DFT results

BaBiBO4 in C2/m, (110) surface, 9.5 Å film by HSE06 -> surface energy γ 0.63 J/m²